First-principles data

Compound & System & Functional & Remark & Vacancy-mediated migration barrier into an adjacent Ti vacancy [eV] \\
\hline
Sb on Ti's site in amorphous TiB2 & mean over sites & RPBE on r2SCAN geometries & not checked against measurements; a learned potential made the glass; other atoms move most in some hops; some hops end in hardly any well; sites were chosen for an easy hop of the host's atom & 0.89 \\